Simulation summary

We ran r2SCAN meta-GGA on TaNbPd4 (space group Cmmm, orthorhombic) (-2% (001) biaxial strain) and found that its density of states within about 0.2 eV of the Fermi level is 0.497 states/eV per atom and its mean in-plane stress, positive in tension is -10.04 GPa.
When Sr2FeIr4Ge3 (space group P-4m2, tetragonal) is calculated with GGA-PBEsol, the density of states within about 0.2 eV of the Fermi level is 0.579 states/eV per atom, the spin polarisation near the Fermi level is -33.72 % and the largest spin moment on one atom is 2.734 μB.
We ran SCAN+rVV10 on LuMoN2 (space group R-3m, rhombohedral) (fixed ScMoN2 cell) and found that its density of states within about 0.2 eV of the Fermi level is 0.323 states/eV per atom and its mean Fermi velocity is 5.435 10⁵ m/s.
When CrFe2Ni5 (space group I4/mmm, tetragonal) (-3% (001) biaxial strain) is calculated with PBEsol+SOC (remark: doubtful), the density of states within about 0.2 eV of the Fermi level is 0.943 states/eV per atom, the largest spin moment on one atom is 2.380 μB and the largest orbital moment on one atom, in size is 0.056 μB.
We ran r²SCAN+rVV10 on Cr3RuAl4 (space group P4/mmm) and found that its density of states within about 0.2 eV of the Fermi level is 0.336 states/eV per atom, its spin polarisation near the Fermi level is -51.91 % and its largest spin moment on one atom is 3.108 μB.
We ran r2SCAN meta-GGA on BaMnNiP2 (space group I-4m2) and found that its density of states within about 0.2 eV of the Fermi level is 0.404 states/eV per atom.
When BaAg2GeSe2Te2 (space group Fmm2, orthorhombic) is calculated with GGA-PBEsol, the density of states within about 0.2 eV of the Fermi level is 0.030 states/eV per atom.
We ran GGA-PBEsol on PbMoF6 (space group R-3m, rhombohedral) and found that its density of states within about 0.2 eV of the Fermi level is 0.896 states/eV per atom, its spin polarisation near the Fermi level is 100 % and its largest spin moment on one atom is 1.046 μB.
When SnPb3 (space group Pmmn, orthorhombic) (fixed GePb3 cell) is calculated with OFR2, the density of states within about 0.2 eV of the Fermi level is 0.194 states/eV per atom.
When CuIn2PtO6 (space group R3) (on the lattice of CuBi2PtO6) is calculated with r2SCAN meta-GGA, the density of states within about 0.2 eV of the Fermi level is 0.442 states/eV per atom, the spin polarisation near the Fermi level is -99.93 % and the largest spin moment on one atom is 0.543 μB.
We ran GGA-PBEsol on LaPt5As (space group P4/mmm) and found that its density of states within about 0.2 eV of the Fermi level is 0.365 states/eV per atom, its shear modulus (Hill average) is 41.18 GPa, its Young's modulus (Hill average) is 114.8 GPa, its elastic constant C11 is 230.5 GPa, its elastic constant C12 is 184.4 GPa and its elastic constant C13 is 136.9 GPa.
We ran HSE06 hybrid DFT on Sc6TeSe (space group Amm2) (+3% biaxial strain in the (001) plane) (remark: doubtful: the average over energy may be far from the value at the Fermi level itself, and can even change the other way) and found that its density of states within about 0.2 eV of the Fermi level is 0.874 states/eV per atom.
When UReB3 (space group P6_3/mmc, hexagonal) (+2.4% strain applied along the [11-20] axis) is calculated with HSE06 hybrid DFT (remark: doubtful: the average over energy may be far from the value at the Fermi level itself, and can even change the other way), the density of states within about 0.2 eV of the Fermi level is 0.293 states/eV per atom.
When Zr2W2N3 (space group C2/m) (+1.6% uniaxial strain along [100], other dimensions held) is calculated with HISS, the density of states within about 0.2 eV of the Fermi level is 0.172 states/eV per atom, the energy relative to the unstrained cell is 4.526 meV/atom and the uniaxial stress, positive in tension is 7.353 GPa.
We ran SOGGA on MoPt5Cu4 (space group P4/mmm, tetragonal) (-2% (001) biaxial strain) and found that its density of states within about 0.2 eV of the Fermi level is 0.793 states/eV per atom.
We ran HSE06 hybrid DFT on Ni5Al3 (space group P3m1, trigonal) and found that its density of states within about 0.2 eV of the Fermi level is 0.375 states/eV per atom, its spin polarisation near the Fermi level is -23.91 % and its largest spin moment on one atom is 1.104 μB.